Simulation summary

Formula  Symmetry  Case  Functional  Remark  Result
hexagonal cobalt (Co)  P63/mmc, #194  cleavage through a sheet of Si on Co sites in the (0001) plane, 4.78 Si atoms/nm² (1 per 4 primitive surface cells), charge-neutral supercell, cleaved between atomic layers 1.98 Å apart  PBEsol  -  traction (at a rigid opening of 0.25 Å) 27.8 GPa; traction (at a rigid opening of 0.45 Å) 34.5 GPa; traction (at a rigid opening of 0.51 Å) 34.5 GPa; traction (at a rigid opening of 0.65 Å) 33.5 GPa; traction (at a rigid opening of 0.9 Å) 28.2 GPa; traction (at a rigid opening of 1.4 Å) 16.2 GPa
gas-phase dissociative ionization e⁻ + Cu(acac)(PF3) → Cu(PF3)⁺ + acac + 2 e⁻  -  acac: acetylacetonato  PBE0-D3(BJ)//ωB97X-D3(BJ)  not checked against measurements  thermochemical threshold energy at 0 K 10.88 eV
gas-phase ion-pair formation e⁻ + P(tBu)Cl2 → P(tBu)Cl⁺ + Cl⁻ + e⁻  -  -  B2GP-PLYP-D3(BJ)//ωB97X-D3(BJ)  not checked against measurements  thermochemical threshold energy at 0 K 7.71 eV
cubic cobalt aluminide (CoAl)  Pm-3m, #221  free-standing 1.8 nm thick (110) film, number of atomic layers: 9, T: 300 K, transport axis: [1-10]  RPBE on rescaled PBEsol geometries  not checked against measurements  ballistic conductance per width 7.90 G₀/nm; ballistic conductance per cross-sectional area 0.335 ×10¹⁵ S/m²; ratio to the bulk's ballistic conductance per area 0.799; ratio to the bulk's conductivity (at the same constant relaxation time) 0.657
the gas-phase reaction ZrH4 → ZrH3 + H  -  -  ωB97M(2)//PBE0-D3(BJ)  not checked against measurements  bond dissociation enthalpy at 298 K 300.3 kJ/mol
Ti at the grain boundary of a Σ13 (431)[-111] symmetric tilt bicrystal of bcc Mo  -  substitutional at Mo site, 0.99 solute atoms/nm²  r²SCAN + Landauer transport  this method missed its lab check on pure metals' clean boundaries; the solute hardly binds there; the solute's site lies off the boundary plane; may not be converged  specific resistance added to the clean boundary's 0.015 fΩ m²; specific resistance 0.826 fΩ m²; mean electron reflection probability 49.4 %; Landauer conductance per area 0.5988 ×10¹⁵ S/m²
O/β-Si3N4(0001) (single adatom, clean surface)  -  -  r²SCAN+rVV10  this method missed its lab check on barriers; the surface is metastable, as it has a lower form  hopping diffusion barrier in the easiest direction 1.403 eV
tetragonal Mg2Rh5GeB2  P4/mbm, #127  r2SCAN-relaxed structure  HSE06 + Boltzmann transport with a constant mean free path  not checked against measurements  transverse orbital magnetoresistance Δρ/ρ (averaged over three axes, with field times mean free path at 100 T nm) 4.3 %; transverse orbital magnetoresistance Δρ/ρ (averaged over three axes, with field times mean free path at 1000 T nm) 88 %; longitudinal orbital magnetoresistance Δρ/ρ (averaged over three axes, with field times mean free path at 100 T nm) 2.1 %; longitudinal orbital magnetoresistance Δρ/ρ (averaged over three axes, with field times mean free path at 1000 T nm) 39 %
cubic cobalt disilicide (CoSi2)  Fm-3m, #225  fluorite-type structure, under a constant hydrostatic pressure of 8 GPa, in shear on (001) along [110], other stresses relaxed, stress and strain counted from the hydrostatic state  r²SCAN  -  stiffness of the softest long-wavelength acoustic wave (at 10.5% shear strain) 13.2 GPa
amorphous Al2O3 with 7.2 OH/nm²  -  bis(tert-butylimido)bis(dimethylamido)molybdenum adsorbed on a full inhibitor layer of aniline (bound by aniline + OH* → C6H6N* + H2O; 4.5 per nm²), less one molecule per cell,, simulation cell cross-section 1.11 nm²  transition-state theory on rev-vdW-DF2//r²SCAN+rVV10  not checked against measurements; crowded by its periodic images; one patch of a glass that a learned potential made; the slab has a lower form; with estimated vibrations  log10 of the rate constant of molecular desorption in s⁻¹ (150 °C) 12.2
diamond (carbon)  -  carbon interstitial paired with an arsenic substitutional (C_i–As_C), charge 0, Cs symmetry, local vibrational mode: the 2nd highest of 4 found about its light atoms, mostly of atoms other than the defect's C  r²SCAN  the defect's name may not fit its relaxed structure; the defect has a further local mode, which wasn't calculated  harmonic wavenumber 1634 cm-1; harmonic wavenumber (¹³C in place of ¹²C at the defect's C) 1629 cm-1; harmonic wavenumber (¹³C in place of ¹²C at a C 1.33 Å from the defect's C) 1601 cm-1
gas-phase reaction TaCl5 + H2 → TaHCl4 + HCl  -  -  ωB97M-V//PBE0-D3(BJ)  not checked against measurements  activation enthalpy at 298 K (one step, from separated reactants) 116.1 kJ/mol; Gibbs energy of activation at 298 K and 1 bar (one step, from separated reactants) 149 kJ/mol; Gibbs energy of activation at 500 K and 1 bar (one step, from separated reactants) 172 kJ/mol; Gibbs energy of activation at 700 K and 1 bar (one step, from separated reactants) 196 kJ/mol
amorphous SiO2 with 4.1 OH/nm²  -  reaction HexSH → C6H13S* + H* (by S-H scission, opening one of the surface's Si-O bonds; HexSH = hexanethiol), simulation cell cross-section 1.45 nm²  rev-vdW-DF2//r²SCAN+rVV10  r2SCAN+rVV10 missed its lab check on barriers; a lower path may exist; one patch of a glass that a learned potential made; the saddle covers only part of the step; the slab has a lower form  activation barrier (from the adsorbed state) 1.59 eV; transition-state energy (relative to the separated reactants) 0.60 eV
the Si adatom on Si-terminated I4/mmm Pt2Si(110)  -  ideal cut, lowest-energy termination  r²SCAN  not checked against measurements  effective formation energy (against the bulk, stoichiometric crystal at 300 °C) 1.72 eV
one Mg atom on free-standing monolayer GaSe with one Se vacancy in the upper face  -  -  r²SCAN+rVV10  not checked against measurements; a trap on the path costs more to leave; from below, a trap on the path costs more to leave; leaving the opening costs more  barrier to pass through the sheet from where it lands (from above) 0.71 eV; barrier to pass through the sheet from where it lands (from below) 0.52 eV
orthorhombic Mo2Ni6P3  Pmmn, #59  crystal structure from r2SCAN, cell edges a, c, b in order of increasing length  r²SCAN with spin–orbit coupling  -  mean Fermi velocity 1.78 ×10⁵ m/s
amorphous InGaO_x (In/Ga = 3/1)  -  In atom (bonded to 6 O; 3.69 Å from the defect) at an O vacancy holding two H (charge +2; as one H on metal and a hydroxyl; the missing O was bonded to 3 In; nearest metals In at 1.8 Å, In at 2.2 Å, In at 2.3 Å, In at 3.7 Å and In at 3.7 Å)  LAK on r²SCAN geometries  such values missed their lab check, which had only other elements; a learned potential made the glass  quadrupole coupling C_Q of ¹¹⁵In -253 MHz
AlEt3 adsorbed on bare cubic TaN(100), distorted  -  molecular adsorption, coverage 0.65 nm⁻²  vdW-DF2  the same calculation in r2SCAN+rVV10 missed its lab check; the thin slab distorts; counts from the monomer, though the vapour can be largely dimers; the surface is metastable, as it has a lower form  adsorption energy (negative if bound) -1.59 eV
one Zn adatom on free-standing 1L 1H-MoS2 with one substitutional Nb (Nb_Mo)  -  -  HSE06+rVV10 on r²SCAN+rVV10 geometries  the same calculation in r2SCAN+rVV10 missed its lab check  binding energy (at its deepest site, against the free atom, positive if bound) 1.07 eV; energy relative to the free atom (at the transition state for passing through) 3.91 eV; energy relative to an adatom on the pristine sheet (at its deepest site) -0.86 eV; energy relative to an adatom on the pristine sheet (at the transition state for passing through) 4.12 eV
SiH(NMe2)3 adsorbed on fluorinated monoclinic HfO2(-111), with 18.3 F per nm²  -  molecular adsorption, coverage 0.76 nm⁻²  r²SCAN+rVV10  not checked against measurements; the surface is metastable, as it has a lower form; a bond of the surface opens  adsorption energy (negative if bound) -1.62 eV
[MoCl(OH)5]²⁻ in aqueous solution  -  octahedral structure, 2S + 1 = 3  ωB97M-V/SMD//B3LYP-D4 with 12 explicit outer waters  -  total intrinsic atomic orbital charge on the outer waters -0.68 e
diamond cubic silicon  -  interstitial tungsten (W_i), charge +1, spin 1/2, about C3v symmetry, nucleus: W with 10 Si at 2.43 to 2.79 Å, part of the defect and with the most spin  PBEsol on HSE06 geometries  transition-metal guests' couplings missed their lab check; sensitive to the k-mesh; much of the isotropic part may be the PAW potential's error; the PAW potential made test molecules' isotropic parts too large; rough, as it's sensitive to the k-mesh; the orbital term is left out, and may be large; the isotropic part lacks core polarization  isotropic ¹⁸³W hyperfine coupling a -3.61 MHz
polar o-ZrO2 with 3.12% of the cations replaced by Ca and 1.56% of the O sites left vacant as compensation  -  ε = +2% (biaxial), (001) film, Zr31CaO63 SQS supercell, uniform P reversal along the tetragonal-mediated path  HSE06 on r²SCAN+rVV10 geometries  the tetragonal structure is no minimum here, so the path may pass by others  calculated band gap (at the transition state) 5.36 eV
the reaction Ti(N(CH3)2)2* + H* → Ti(N(CH3)2)* + HN(CH3)2* on Si-terminated C54-TiSi2(111)  -  -  rev-vdW-DF2  this method missed its lab check; the saddle is only one stage's, and another may be higher; DFT didn't follow the whole path  activation barrier from the separately adsorbed reactants 1.04 eV
Si0.5Ge0.5(100), with OH on each dimer's Si and H on its Ge, on alternate sides of the row  -  etch step (*Ge)2(*GeH)Si(OH) + HBr(g) → (*Ge)2(*GeH)SiBr + H2O(g) (HBr replacing OH), at the Si that starts bonded to O at 1.66, Ge at 2.39, Ge at 2.39 and Ge at 2.46 Å, whose 1.66 Å bond breaks, 1.22 nm² cell  RPBE//r²SCAN+rVV10  not checked against measurements; one random arrangement of the alloy  adsorption energy before reaction (negative if bound) -0.09 eV; reaction energy (from the separated reactants to the separated products) -0.28 eV; reaction energy (from the separated reactants to the adsorbed products, before desorption) -0.22 eV; desorption energy of the gaseous product -0.06 eV
zincblende gallium phosphide  -  interstitial zinc (Zn_i)  DD-RSH-CAM  -  distance from the Zn atom to its nearest neighbour, P (charge +2) 2.40 Å
gas-phase dissociative electron attachment e⁻ + 1-C6H12 → nPr⁻ + allyl  -  parent molecule: 1-hexene, allyl: allyl radical  B2GP-PLYP-D3(BJ)//ωB97X-D3(BJ)  not checked against measurements  thermochemical threshold energy at 0 K 3.19 eV
alpha-germanium  -  niobium substitutional (Nb_Ge)  HSE06  an unsure finite-size correction; spin-orbit coupling matters here, and is left out; less sure for a partly filled d or f shell; this method missed its lab check  transition level above valence band (+1/0) 0.16 eV; transition level below conduction band (+1/0) 0.60 eV
a vacancy of Al paired with O in place of N at the 180° domain wall on (11-20) in wurtzite AlN  -  the armchair inversion boundary, charge -2, defect at (0.333, 0.667, 0) and (0.333, 0.667, -0.5) of the non-polar parent's cell, one defect per 107 Å² of wall  LDA on r²SCAN+rVV10 geometries  not checked against measurements; the defect partly reverses its neighbours; uncorrected for its images' field, which can attract the wall  binding energy to the wall (positive if they attract) 0.284 eV; size of its energy difference between the two domains 0.856 eV
the reaction cyclo[CCCH2CCHCHCHCH]* → CH2CCHCHCHCHCC* on Si-terminated PtSi(011) (axes b < a < c)  -  -  RPBE//rev-vdW-DF2  not checked against measurements  reaction energy (each species adsorbed separately) -0.84 eV
the Σ39 (111) twist grain boundary in fcc Ir  -  -  r²SCAN  -  radius of the largest interstitial hole, to the nearest nucleus 1.99 Å
a-In–Ga–Zn–O with cation ratio In:Ga:Zn = 5:1:6  -  In atom (neighbours O at 2.04, 2.09, 2.09 and 2.12 Å; nearest metal Zn at 3.02 Å; 2.4 Å from the defect) at an O vacancy (charge +2; the missing O was bonded to 2 In and 2 Zn; nearest metals Zn at 2.0 Å, Zn at 2.4 Å, In at 2.4 Å, In at 2.7 Å and Zn at 3.0 Å)  r²SCAN  not checked against measurements; a learned potential made the glass; without the cell's charged background, about 0.2 eV higher per unit of positive charge; with the core hole its sign may differ  initial-state In 1s binding-energy shift (relative to its element's mean in the defect-free film) 0.60 eV; initial-state In 1s binding-energy shift (relative to the same atom without the defect) 0.78 eV